Computed values

Task: estimate the r2SCAN+U+rVV10 result for copper(II) chromate (space group P-1).
Answer: modulus of elasticity in shear 33 GPa and Young's modulus E 86 GPa

Task: estimate the DFT-r2SCAN result for Li6UHf2N6 (space group P-31m).
Answer: volume 10 A^3/atom